First-principles data

ZrPt2Zn (Fm-3m) was studied in r²SCAN, where its reflectance at a wavelength of 450 nm equals 34 %, its reflectance at a wavelength of 550 nm equals 31 %, its reflectance at a wavelength of 633 nm equals 55 % and its reflectance at a wavelength of 650 nm equals 60 %. La₂Au₄GaSi₃ (No. 115) was studied in r²SCAN, where its reflectance at a wavelength of 450 nm equals 51 %, its reflectance at a wavelength of 550 nm equals 50 %, its reflectance at a wavelength of 633 nm equals 49 % and its reflectance at a wavelength of 650 nm equals 49 %. Zr3NiAl2N (Fd-3m) was studied in r²SCAN, where its reflectance at a wavelength of 450 nm equals 39 %, its reflectance at a wavelength of 550 nm equals 54 %, its reflectance at a wavelength of 633 nm equals 50 % and its reflectance at a wavelength of 650 nm equals 49 %. Within r²SCAN, RhIrZnGe (F-43m) is found to have a reflectance at a wavelength of 450 nm of 51 %, a reflectance at a wavelength of 550 nm of 50 %, a reflectance at a wavelength of 633 nm of 49 % and a reflectance at a wavelength of 650 nm of 50 %. Within r²SCAN, Ba2Rh5Si4 (Fmmm) is found to have a reflectance at a wavelength of 450 nm of 36 %, a reflectance at a wavelength of 550 nm of 47 %, a reflectance at a wavelength of 633 nm of 49 % and a reflectance at a wavelength of 650 nm of 50 %. Within r²SCAN, MgRh4Zn5 (C2/m) is found to have a reflectance at a wavelength of 450 nm of 53 %, a reflectance at a wavelength of 550 nm of 59 %, a reflectance at a wavelength of 633 nm of 59 % and a reflectance at a wavelength of 650 nm of 59 %. Li₃Pd (No. 225) was studied in r²SCAN, where its reflectance at a wavelength of 450 nm equals 55 %, its reflectance at a wavelength of 550 nm equals 65 %, its reflectance at a wavelength of 633 nm equals 71 % and its reflectance at a wavelength of 650 nm equals 72 %. Within r²SCAN, MnNi₂ (No. 141) is found to have a reflectance at a wavelength of 450 nm of 55 %, a reflectance at a wavelength of 550 nm of 57 %, a reflectance at a wavelength of 633 nm of 58 % and a reflectance at a wavelength of 650 nm of 58 %. TaTe4 (P4/mcc) was studied in r2SCAN+rVV10, where its reflectance at a wavelength of 450 nm equals 43 %, its reflectance at a wavelength of 550 nm equals 44 %, its reflectance at a wavelength of 633 nm equals 44 % and its reflectance at a wavelength of 650 nm equals 43 %. Within r²SCAN, CaBe2Ge2-type LaIr₂Si₂ is found to have a reflectance at a wavelength of 450 nm of 41 %, a reflectance at a wavelength of 550 nm of 48 %, a reflectance at a wavelength of 633 nm of 48 % and a reflectance at a wavelength of 650 nm of 48 %. LaNi2P2 (I4/mmm) was studied in r²SCAN, where its reflectance at a wavelength of 450 nm equals 43 %, its reflectance at a wavelength of 550 nm equals 38 %, its reflectance at a wavelength of 633 nm equals 50 % and its reflectance at a wavelength of 650 nm equals 51 %. MgInGaSn (No. 216) was studied in r²SCAN, where its reflectance at a wavelength of 450 nm equals 89 %, its reflectance at a wavelength of 550 nm equals 89 %, its reflectance at a wavelength of 633 nm equals 90 % and its reflectance at a wavelength of 650 nm equals 90 %. Ba₂Pd₂Zn₁₅ (No. 166) was studied in r²SCAN, where its reflectance at a wavelength of 450 nm equals 64 %, its reflectance at a wavelength of 550 nm equals 69 %, its reflectance at a wavelength of 633 nm equals 67 % and its reflectance at a wavelength of 650 nm equals 68 %. Within r²SCAN, Pd₂CuAu₄ (No. 12) is found to have a reflectance at a wavelength of 450 nm of 51 %, a reflectance at a wavelength of 550 nm of 57 %, a reflectance at a wavelength of 633 nm of 61 % and a reflectance at a wavelength of 650 nm of 62 %. Within r²SCAN, ThNiAl₄Si₂ (No. 123) is found to have a reflectance at a wavelength of 450 nm of 57 %, a reflectance at a wavelength of 550 nm of 59 %, a reflectance at a wavelength of 633 nm of 55 % and a reflectance at a wavelength of 650 nm of 56 %. ordered Hf₀.₈Zr₀.₂Zn (No. 123) was studied in r²SCAN, where its reflectance at a wavelength of 450 nm equals 56 %, its reflectance at a wavelength of 550 nm equals 58 %, its reflectance at a wavelength of 633 nm equals 55 % and its reflectance at a wavelength of 650 nm equals 55 %. Within r²SCAN, Ti₃Mn (No. 63) is found to have a reflectance at a wavelength of 450 nm of 44 %, a reflectance at a wavelength of 550 nm of 46 %, a reflectance at a wavelength of 633 nm of 49 % and a reflectance at a wavelength of 650 nm of 50 %. Within r²SCAN, Mg3IrZn8 (R3m) is found to have a reflectance at a wavelength of 450 nm of 63 %, a reflectance at a wavelength of 550 nm of 66 %, a reflectance at a wavelength of 633 nm of 65 % and a reflectance at a wavelength of 650 nm of 65 %. Within r2SCAN+rVV10, SrBiSb (No. 63) is found to have a reflectance at a wavelength of 450 nm of 45 %, a reflectance at a wavelength of 550 nm of 52 %, a reflectance at a wavelength of 633 nm of 60 % and a reflectance at a wavelength of 650 nm of 61 %. Within r²SCAN, CeNiP₂ (No. 119) is found to have a reflectance at a wavelength of 450 nm of 43 %, a reflectance at a wavelength of 550 nm of 48 %, a reflectance at a wavelength of 633 nm of 50 % and a reflectance at a wavelength of 650 nm of 51 %. Y₂Ni₄Ge₃Sb (No. 115) was studied in r²SCAN, where its reflectance at a wavelength of 450 nm equals 41 %, its reflectance at a wavelength of 550 nm equals 44 %, its reflectance at a wavelength of 633 nm equals 44 % and its reflectance at a wavelength of 650 nm equals 46 %. Within r²SCAN, Sr₂MgRh₄Sn₃ (No. 115) is found to have a reflectance at a wavelength of 450 nm of 57 %, a reflectance at a wavelength of 550 nm of 53 %, a reflectance at a wavelength of 633 nm of 58 % and a reflectance at a wavelength of 650 nm of 59 %. Sc₄AgAl₃ (No. 123) was studied in r²SCAN, where its reflectance at a wavelength of 450 nm equals 52 %, its reflectance at a wavelength of 550 nm equals 56 %, its reflectance at a wavelength of 633 nm equals 59 % and its reflectance at a wavelength of 650 nm equals 59 %. AgGaAl₁₄ (No. 38) was studied in r²SCAN, where its reflectance at a wavelength of 450 nm equals 91 %, its reflectance at a wavelength of 550 nm equals 90 %, its reflectance at a wavelength of 633 nm equals 90 % and its reflectance at a wavelength of 650 nm equals 90 %. Within r²SCAN, MgNbIr2 (P4/mmm) is found to have a reflectance at a wavelength of 450 nm of 53 %, a reflectance at a wavelength of 550 nm of 55 %, a reflectance at a wavelength of 633 nm of 59 % and a reflectance at a wavelength of 650 nm of 60 %. YRh₆Ge₄ (No. 187) was studied in r²SCAN, where its reflectance at a wavelength of 450 nm equals 51 %, its reflectance at a wavelength of 550 nm equals 49 %, its reflectance at a wavelength of 633 nm equals 55 % and its reflectance at a wavelength of 650 nm equals 56 %. Sr₂Pt₂Ge (No. 43) was studied in r²SCAN, where its reflectance at a wavelength of 450 nm equals 45 %, its reflectance at a wavelength of 550 nm equals 48 %, its reflectance at a wavelength of 633 nm equals 55 % and its reflectance at a wavelength of 650 nm equals 56 %. Sc₂MoRh₉ (No. 123) was studied in r²SCAN, where its reflectance at a wavelength of 450 nm equals 59 %, its reflectance at a wavelength of 550 nm equals 68 %, its reflectance at a wavelength of 633 nm equals 70 % and its reflectance at a wavelength of 650 nm equals 70 %. BaAg₂As₂ (No. 139) was studied in r²SCAN, where its reflectance at a wavelength of 450 nm equals 38 %, its reflectance at a wavelength of 550 nm equals 44 %, its reflectance at a wavelength of 633 nm equals 46 % and its reflectance at a wavelength of 650 nm equals 45 %. Within r²SCAN, Ba₂Pd₆AuGe (No. 12) is found to have a reflectance at a wavelength of 450 nm of 52 %, a reflectance at a wavelength of 550 nm of 52 %, a reflectance at a wavelength of 633 nm of 52 % and a reflectance at a wavelength of 650 nm of 52 %. Within r2SCAN+rVV10, La4AsS3 (Pm-3m) is found to have a reflectance at a wavelength of 450 nm of 20 %, a reflectance at a wavelength of 550 nm of 15 %, a reflectance at a wavelength of 633 nm of 12 % and a reflectance at a wavelength of 650 nm of 16 %. Sc₈CTe₄Se₃ (No. 166) was studied in r²SCAN, where its reflectance at a wavelength of 450 nm equals 27 %, its reflectance at a wavelength of 550 nm equals 25 %, its reflectance at a wavelength of 633 nm equals 32 % and its reflectance at a wavelength of 650 nm equals 34 %.